Crystal	Space group	Case	Functional	Remark	Result	expt.
Pb$_{17}$BiTi$_6$O$_{36}$	Cm	-	r2SCAN+rVV10	-	mean atomic volume 15.3 Å3/atom	-
Ni$_3$Zn$_2$B	P4$_1$32	-	r2SCAN	-	calculated density 8.40 g/cm^3; energy relative to competing phases 30 meV per atom; E$_{coh}$ 4.10 eV/atom; DOS(E$_F$) 0.39 per eV per atom	-
Ti$_3$VO$_6$	R3	-	r2SCAN	-	maximum local magnetic moment 1.79 μB; μ_0M_s 0.11 T; magnitude of the spin polarisation of the Fermi-level density of states 100 %; min(E$_{non}$-FM) − E$_{FM}$ 62 meV per magnetic atom	-
Sr$_4$Zn$_3$Al$_3$Si$_{17}$	R3c	(13-41) surface	r2SCAN	perhaps lowered by a distortion	surface energy σ 0.91 J m⁻²	-
tantalum pentoxide	Pnma	-	r2SCAN	-	heat of formation -3.04 eV/atom	Ta2O5 (phase not stated): formation enthalpy -2090 kJ/mol (298 K)
Cd2SbBr2	P21	-	r2SCAN+D4	-	modulus of rigidity 11 GPa; Young's modulus of elasticity 29 GPa	-
Ba2YInO5	Ima2	(110) surface	r2SCAN	-	surface energy σ 1.07 J m⁻²	-
HfTe$_4$	Cccm	-	r2SCAN+rVV10	-	calculated density 6.68 g/cm^3; energy relative to competing phases 104 meV per atom; E$_{coh}$ 3.83 eV/atom	-
Sc$_2$Nb$_2$C$_3$	R-3m	-	r2SCAN	-	magnetization M 0.00 μB per atom	-
K$_2$BaAuBO$_3$	P6$_3$/mmc	-	r2SCAN	-	mean atomic volume 22.7 Å3/atom	-
ScPt$_5$Si	P4/mmm	-	r2SCAN	-	modulus of rigidity 92 GPa; Young's modulus of elasticity 243 GPa	-
TlScW2O8	P2/c	neutral Tl vacancy	r2SCAN	-	total magnetic moment difference (cell with one vacancy minus perfect cell) 0.00 μB	-
KAu3S2	P-3m1	-	HSE06	-	theoretical energy band gap 2.31 eV	-
RbK6Mo3O13	P-1	-	r2SCAN+U	-	calculated density 3.07 g/cm^3; energy relative to competing phases 45 meV per atom	-
RbGaSe$_2$	C2/c	-	the study of doping limits (r2SCAN+rVV10, against HSE06's band edges)	-	E$_C$ − E$_F$ at the n-type doping limit 0.13 eV	-
titanium monosilicide	Cmcm	O$_{\mathrm{i}}$	r2SCAN	-	binding energy of a single interstitial O atom 1.46 eV; relaxation volume Ω$_{rel}$ of an interstitial oxygen atom 8.0 Å^3; change in total magnetic moment of the cell on adding one O atom 0.00 μB	-